First-principles data

DFT-r2SCAN gives Au2ScRuO6 (Pc) a net spin moment of 0.00 μB/atom.